Within TPSS, Pd4SeS7 (#146) (remark: doubtful: it includes the strain energy of another functional's geometry) is found to have an E_form of -0.13 eV/atom.
O replacing N in V3Ga2N (vanadium gallium nitride) (#213) (1 in 4) was studied in hybrid DFT (HSE06) (remark: doubtful: it includes the strain energy of another functional's geometry), where its substitution energy E_sub equals -0.86 eV.
A neutral In monovacancy (8-fold site) in Ag7In6 intermetallic (#166) (26-atom cell, Ag-rich) was studied in PET-MAD-S 1.6 (machine-learned potential), where its energy of formation equals 0.58 eV.
Within MS-PBEl, Cd substituting for Ta in Ta2Si (I4/mcm) (1 in 16) is found to have a DOS within ~0.4 eV of EF of 0.550 states/eV per atom.
Within PET-OMat-S (machine-learned potential), Co2PdSi2 (cobalt palladium silicide) (#127) is found to have an elastic modulus C44 of 72.12 GPa, a Voigt-Reuss-Hill Poisson ratio ν_VRH of 0.306, an aggregate compressional wave velocity VP of 6.402 km/s, a polycrystalline transverse sound velocity of 3.386 km/s and a θD from the mean sound velocity of 493.9 K.
Cs2ZnSnSe4 (cesium zinc tin selenide) (#121) was studied in r²SCAN+D3(BJ)+SOC, where its electron effective mass m* equals 0.57 m₀.
Within PET-MAD-S 1.6+D3(BJ) (machine-learned potential), LiGaSe2 (I-42d) is found to have a bulk modulus B0 of 40 GPa.
Cu substituting for Zn in Ba2IrZnN (P4/mmm) (16.7% Cu) was studied in DFT (LDA), where its DOS within ~0.4 eV of EF equals 0.509 states/eV per atom.
The (110) surface plane of Cs2RuCl6 (cesium ruthenium chloride) (#225) (14.3 Å film) was studied in DFT-PBEsol, where its surface energy σ equals 0.11 J/m2.
Within optB88-vdW, the (100) surface of LaTaGe (P4/nmm) (8.1 Å film) is found to have a work function φ of 2.89 eV.
I replacing Se in Ba2AuSe (barium gold selenide) (#63) (1 in 8) was studied in DFT (r2SCAN), where its DOS within ~0.4 eV of EF equals 0.603 states/eV per atom.
Within DFT-PBEsol, Ge substituting for Bi in Na3Bi (P-3c1) (1 in 6) is found to have a substitution energy E_sub of 1.79 eV.